[r2SCAN] tetragonal La2Pt4GaP3 in P-4m2: formation enthalpy = -1.1 eV atom⁻¹
[r²SCAN+rVV10] monoclinic AgP2Se6 in C2/c: formation enthalpy = 0.0 eV atom⁻¹
[r2SCAN] orthorhombic Zr3TaRu4 in Pmmm: formation enthalpy = -0.6 eV atom⁻¹
[r2SCAN] orthorhombic LaYSc4 in Cmcm: formation enthalpy = 0.1 eV atom⁻¹
[r2SCAN] rhombohedral MnCo2Al4 in R-3m: formation enthalpy = -0.4 eV atom⁻¹
[r²SCAN+rVV10] monoclinic Ti3O5(OH)2 in C2/m: formation enthalpy = -2.7 eV atom⁻¹
[r²SCAN+rVV10] C14H20FNOS in P21: formation enthalpy = -0.2 eV atom⁻¹
[r2SCAN] ZrTaRh2 in Amm2: formation enthalpy = -0.7 eV atom⁻¹